We ran r2SCAN on the (001) surface plane of Ag4Al7 (No. 12) (t_film = 19.7 Å) and found that its ⟨dNN⟩ is 2.784 Å, its z_max − z_min of the slab's atomic positions is 19.27 Å and its shortest nearest-neighbor distance is 2.747 Å.

We ran r2SCAN on the (111) surface of Ba2Sr6Au (Fm-3m) (7.0 Å film) and found that its ⟨dNN⟩ is 3.313 Å, its z_max − z_min of the slab's atomic positions is 3.457 Å and its shortest nearest-neighbor distance is 3.053 Å.

We ran r2SCAN on the (100) surface plane of HfAu5 (No. 12) (t_film = 8.8 Å) and found that its ⟨dNN⟩ is 2.823 Å, its z_max − z_min of the slab's atomic positions is 7.377 Å and its shortest nearest-neighbor distance is 2.796 Å.

We ran r2SCAN on the (11-20) surface plane of Zr3O (No. 182) (t_film = 8.4 Å) and found that its ⟨dNN⟩ is 2.239 Å, its z_max − z_min of the slab's atomic positions is 7.082 Å and its shortest nearest-neighbor distance is 2.164 Å.

We ran r2SCAN on the (010) surface plane of SnPtO4 (No. 65) (t_film = 9.9 Å) and found that its ⟨dNN⟩ is 2.010 Å, its z_max − z_min of the slab's atomic positions is 9.104 Å and its shortest nearest-neighbor distance is 1.984 Å.

We ran r2SCAN on the (100) surface plane of MgRuGa (No. 38) (t_film = 14.7 Å) and found that its ⟨dNN⟩ is 2.594 Å, its z_max − z_min of the slab's atomic positions is 12.91 Å and its shortest nearest-neighbor distance is 2.502 Å.

We ran r2SCAN on the (11-20) surface plane of CsIrS2 (No. 194) (t_film = 9.4 Å) and found that its ⟨dNN⟩ is 2.585 Å, its z_max − z_min of the slab's atomic positions is 9.159 Å and its shortest nearest-neighbor distance is 2.249 Å.

We ran r2SCAN on the (11-20) surface plane of BaRhCu2 (No. 166) (t_film = 6.4 Å) and found that its ⟨dNN⟩ is 2.596 Å, its z_max − z_min of the slab's atomic positions is 4.669 Å and its shortest nearest-neighbor distance is 2.438 Å.

We ran PBEsol on the (11-20) surface plane of Nb2CuCS2 (No. 156) (t_film = 8.3 Å) and found that its ⟨dNN⟩ is 2.167 Å, its z_max − z_min of the slab's atomic positions is 7.927 Å and its shortest nearest-neighbor distance is 2.076 Å.

We ran r2SCAN on the (110) surface of RhPdZnAl (P4mm) (6.4 Å film) and found that its ⟨dNN⟩ is 2.540 Å, its z_max − z_min of the slab's atomic positions is 4.412 Å and its shortest nearest-neighbor distance is 2.457 Å.

When the (001) surface plane of ordered Ta0.5Nb0.5C (No. 141) (t_film = 6.7 Å) is calculated with r2SCAN, the ⟨dNN⟩ is 2.163 Å, the z_max − z_min of the slab's atomic positions is 4.680 Å and the shortest nearest-neighbor distance is 2.070 Å.

We ran r2SCAN on the (100) surface plane of LaPd5Ag2 (No. 139) (t_film = 8.3 Å) and found that its ⟨dNN⟩ is 2.781 Å, its z_max − z_min of the slab's atomic positions is 6.649 Å and its shortest nearest-neighbor distance is 2.724 Å.

When the (0001) surface of NbMo6 (R-3m) (12.7 Å film) is calculated with r2SCAN, the ⟨dNN⟩ is 2.649 Å, the z_max − z_min of the slab's atomic positions is 11.44 Å and the shortest nearest-neighbor distance is 2.511 Å.

When the (100) surface plane of Sc2PdCu2 (No. 127) (t_film = 13.7 Å) is calculated with r2SCAN, the ⟨dNN⟩ is 2.546 Å, the z_max − z_min of the slab's atomic positions is 12.27 Å and the shortest nearest-neighbor distance is 2.388 Å.

When the (101) surface plane of RhSn2 (No. 140) (t_film = 8.5 Å) is calculated with r2SCAN, the ⟨dNN⟩ is 2.692 Å, the z_max − z_min of the slab's atomic positions is 7.034 Å and the shortest nearest-neighbor distance is 2.629 Å.

When the (110) surface plane of Ni5Cu (No. 123) (t_film = 3.5 Å) is calculated with r2SCAN, the ⟨dNN⟩ is 2.369 Å, the z_max − z_min of the slab's atomic positions is 1.743 Å and the shortest nearest-neighbor distance is 2.351 Å.

We ran r2SCAN on the (11-20) surface plane of In2GaNSb2 (No. 156) (t_film = 4.1 Å) and found that its ⟨dNN⟩ is 2.352 Å, its z_max − z_min of the slab's atomic positions is 3.376 Å and its shortest nearest-neighbor distance is 2.089 Å.

We ran r2SCAN on the (10-10) surface plane of TiNiGa (No. 189) (t_film = 11.6 Å) and found that its ⟨dNN⟩ is 2.459 Å, its z_max − z_min of the slab's atomic positions is 10.11 Å and its shortest nearest-neighbor distance is 2.407 Å.

When the (110) surface plane of In2AlAs3 (No. 36) (t_film = 4.1 Å) is calculated with HSE06, the ⟨dNN⟩ is 2.468 Å, the z_max − z_min of the slab's atomic positions is 3.350 Å and the shortest nearest-neighbor distance is 2.405 Å.

When a thin (110)-oriented layer of W3GeSi5 (approx. thickness 9 Å, Pd instead of the outermost Ge) is calculated with PBEsol, the ⟨dNN⟩ is 2.535 Å, the thickness excluding van der Waals radii is 7.505 Å and the distance from a substituted site to the nearest host atom in the film is 2.599 Å.

When the (001) surface of Zr8Cu (I4/mmm) (4.2 Å film) is calculated with r2SCAN, the ⟨dNN⟩ is 2.848 Å, the z_max − z_min of the slab's atomic positions is 2.106 Å and the shortest nearest-neighbor distance is 2.748 Å.

When the (10-10) surface of Cu2Si (P-62m) (21.9 Å film) is calculated with r2SCAN, the ⟨dNN⟩ is 2.449 Å, the z_max − z_min of the slab's atomic positions is 20.15 Å and the shortest nearest-neighbor distance is 2.331 Å.

We ran r2SCAN on the (101) surface plane of Au5Ag4Ge (No. 123) (t_film = 8.6 Å) and found that its ⟨dNN⟩ is 2.798 Å, its z_max − z_min of the slab's atomic positions is 8.254 Å and its shortest nearest-neighbor distance is 2.698 Å.

When the (100) surface plane of Ga2AlNP2 (No. 119) (t_film = 3.6 Å) is calculated with HSE06, the ⟨dNN⟩ is 2.082 Å, the z_max − z_min of the slab's atomic positions is 3.721 Å and the shortest nearest-neighbor distance is 1.844 Å.